crystal, space group, theory, result, experiment
Ca3AlAs3, Pnma, "diffusion Monte Carlo on cohesion (with LDA's fixed nodes, against r²SCAN+rVV10)", cohesive energy correction ΔE_coh from diffusion quantum Monte Carlo -0.34 eV/atom, -
orthorhombic Re5 Si5 Th3, Amm2, DFT-r2SCAN, crystal density 12.02 g/cm3; E_hull (compound itself excluded from the hull) 51 meV/atom; E_coh 6.56 eV/atom; density of states at the Fermi level 0.39 per eV per atom, -
orthorhombic Br1 Ca2 O3 Ru1, Cmcm, r²SCAN+rVV10, crystal density 4.82 g/cm3; E_hull (compound itself excluded from the hull) 122 meV/atom; E_coh 5.24 eV/atom, -
hexagonal K2 Mg1 Sn1, P6₃/mmc, r²SCAN+rVV10, net magnetization 0.00 μ_B/atom, -
cubic Ba2 O6 Th1 Ti1, Fm3̄m, DFT-r2SCAN, net magnetization 0.00 μ_B/atom, -
rhombohedral Be2 Ca1 Pt1, R3̄m, DFT-r2SCAN, formation enthalpy -0.54 eV/atom, -
LiZnAs, P63mc, DFT-r2SCAN, crystal density 4.79 g/cm3; E_hull (compound itself excluded from the hull) 14 meV/atom; E_coh 2.59 eV/atom, "LiZnAs (zincblende, F-43m): density = 4.58 g/cm³"
triclinic Bi1 Ir1 La1 O6, P1̄, DFT-r2SCAN, maximum local moment m_max 0.79 Bohr magnetons; magnetic polarization J 0.00 T; E(lowest non-FM order) − E(FM) -182.8 meV per magnetic atom, -
hexagonal Ge1 La3 P2 Pd3, P6₃/mmc, DFT-r2SCAN, net magnetization 0.00 μ_B/atom, -
K3Cr4S8, R-3m, DFT-PBE, maximum local moment m_max 2.83 Bohr magnetons; magnetic polarization J 0.41 T; Fermi-level spin polarization magnitude 100 %; E(lowest non-FM order) − E(FM) 41 meV per magnetic atom, -
trigonal Sb1 Si9, P3̄m1, r²SCAN+rVV10, crystal density 2.88 g/cm3; E_hull (compound itself excluded from the hull) 32 meV/atom; E_coh 4.58 eV/atom, -
cubic Co1 Fe1 Ge1 Mn1, F4̄3m, DFT-r2SCAN, crystal density 8.82 g/cm3; E_hull (compound itself excluded from the hull) 127 meV/atom; E_coh 4.20 eV/atom; density of states at the Fermi level 0.48 per eV per atom, -
rhombohedral Ba5 Bi2 Cl2 O9, R32, DFT-r2SCAN, crystal density 5.49 g/cm3; E_hull (compound itself excluded from the hull) 13 meV/atom; E_coh 4.66 eV/atom, -
cubic F6 Mg1 Mn1, Fm3̄m, DFT-PBE, maximum local moment m_max 2.34 Bohr magnetons; magnetic polarization J 0.00 T; E(lowest non-FM order) − E(FM) -3 meV per magnetic atom, -
hexagonal Br3 Co1 Cs1, P6₃/mmc, DFT-PBE, formation enthalpy -0.95 eV/atom, -
orthorhombic Li1 S2 Sb1, Pnma, DFT-PBE, net magnetization 0.00 μ_B/atom, -